First-principles data

Crystal & Symmetry & Functional & Density of states within about 0.2 eV of the Fermi level [states/eV per atom] \\
\hline
monoclinic TaNbTiSi6 & P2, no. 3 & PBE & 0.250 \\